Computed values

layered hexagonal Al₀.₆₇Sc₀.₃₃N alloyed with Gd (8.33% of the cation sublattice), flat layers imposed, σ = 0, single SQS configuration, Al₂₈Sc₁₆Gd₄N₄₈ / PBEsol (remark: not checked against measurements) / relative energy with respect to the wurtzite phase: 71.3 meV per formula unit
zinc blende GeSi, calcium replacing silicon, modeled as ordered, uncharged defect, with off-centering of the calcium atom / HSE06 (partly with r²SCAN force constants) + T-matrix and Boltzmann transport (remark: the same calculation in r2SCAN missed its lab check; rough, as it's largely extrapolated to long waves; rough, as its electronic state depends on the k-points; the real, disordered material conducts heat much less well; rough, as it relaxed to another structure than r2SCAN's; that move may be an artifact of one k-point; rough, as its distortion may be an artifact of one k-point) / phonon thermal conductivity at 300 K and a defect density of 1 × 10²¹ cm⁻³: 7.25 W/m·K
oxygen vacancy near the a-Al₂O₃/a-InGa₃Zn₂O₈ interface, 0.4 Å into the amorphous Al2O3 from interface 2, total charge +1, reaction: H in the O vacancy → the vacancy + H on a nearby anion / r2SCAN (remark: one path at one site in one model; the products have a lower arrangement; only H's modes are counted; not checked against measurements) / ΔE_ZPE‡ (forward, H): -0.078 eV / zero-point energy of the transition state minus that of the reactant state, with deuterium: -0.055 eV / ΔZPE‡_rev (H): -0.154 eV / ZPE correction to the reverse activation energy (D): -0.109 eV / zero-point energy of the products minus that of the reactants, with hydrogen: 0.076 eV / ΔE_ZPE (reaction, D): 0.054 eV
gas-phase CH₄ activation by Ni(CO)₃ through oxidative addition to yield NiH(CH₃)(CO)₃ / transition-state theory with Eckart tunneling on ωB97M-V//ωB97X-D3(BJ) (remark: this method missed its lab check on rates; a far lower saddle may exist; may be far slower at low pressure) / log10 of the per-collision reaction probability at 100 °C in the high-pressure limit: -35.4 / log10 of the per-collision reaction probability at 200 °C in the high-pressure limit: -28.7 / log10 of the per-collision reaction probability at 300 °C in the high-pressure limit: -24.3 / log10 of the per-collision reaction probability at 400 °C in the high-pressure limit: -21.1
acetic acid adsorbed on hydroxylated α-Al2O3(0001), with 15.3 bridging OH per nm², intact molecule, surface coverage 0.73 nm^-2 / r²SCAN+rVV10 (remark: not checked against measurements) / adsorption energy, negative when adsorption is favourable: -1.03 eV
CoSi2 [Fm-3m], free-standing 0.38 nm thick (110) film, 2 atomic layers / RPBE on rescaled r²SCAN geometries (remark: this method missed its lab check on elements' work functions) / workfunction ϕ: 4.67 eV
gaseous dicobalt hexacarbonyl tert-butylacetylene (CCTBA), O atom (bonded to C; one of 6 alike), isolated molecule / HSE06 ΔSCF on r²SCAN+rVV10 geometries / O 1s binding energy (referenced to the vacuum level, calibrated to one measured line): 539.48 eV / O 1s chemical shift referenced to the oxygen atom bonded to 2 H in the free H₂O molecule: -0.42 eV
Mg-Sn co-doped h-BN-like AlN (4.17% Mg, 4.17% Sn of cation sites), constrained to be planar, σ = 0, single SQS configuration, Al₄₄Mg₂Sn₂N₄₈ / r2SCAN (remark: not checked against measurements) / relative energy with respect to the wurtzite phase: 233.0 meV per formula unit
Si [Fd-3m, #227], (311) cleavage, split where the atomic layer spacing is 0.41 Å / r2SCAN (remark: on a k-mesh that may miss the band edges) / calculated band gap at a rigid opening of 0.15 Å: 0.81 eV / calculated band gap at a rigid opening of 0.3 Å: 0.73 eV / calculated band gap at a rigid opening of 0.45 Å: 0.61 eV / calculated band gap at a rigid opening of 0.6 Å: 0.46 eV / calculated band gap at a rigid opening of 0.8 Å: 0.25 eV / calculated band gap at a rigid opening of 1.05 Å: 0.00 eV
wurtzite AlN alloyed with In at 33.3% of the cation sites, (0001) film with ε_xx = ε_yy = -1% in the film plane, one Al₃₂In₁₆N₄₈ SQS supercell, all dipoles reversed together via the layered hexagonal structure / r2SCAN (remark: not checked against measurements) / energy barrier for polarization reversal: 583.1 meV per formula unit / energy difference between the reversed and initial states at fixed dopant positions: -0.2 meV per formula unit / P_s = ΔP/2 along the c axis: 129.8 μC cm⁻²
supported Mo_2 cluster on the θ-TaN(0001) surface with a complete NH layer in the next N positions / PBEsol (remark: an idealized termination; the same calculation in r2SCAN+rVV10 missed its lab check; reactions weren't searched for, so a lower one may exist) / ΔE (surface-bond-breaking vs lowest-energy intact configuration): -1.56 eV
monoclinic HfO₂, lanthanum replacing hafnium, in the q = -1 charge state / r2SCAN (remark: such values missed their lab check, which had only other elements; the frozen core may make Hf's shifts 10 to 20% too large) / initial-state Hf 4f core-level shift ΔE_B with respect to the perfect crystal for the atom at 3.4 Å from the defect centre: -0.32 eV / initial-state ΔE_B(Hf 4f) w.r.t. perfect crystal (avg. of 2 atoms at r = 3.5 Å from defect center, lower-valued of 2 site types at this r): -0.28 eV / initial-state Hf 4f core-level binding energy shift relative to the pristine crystal, averaged over 3 atoms at 3.5 Å from the defect center (higher value of 2 inequivalent site types at that distance): -0.18 eV / initial-state Hf 4f core-level shift ΔE_B with respect to the perfect crystal for the atom at 3.6 Å from the defect centre: -0.19 eV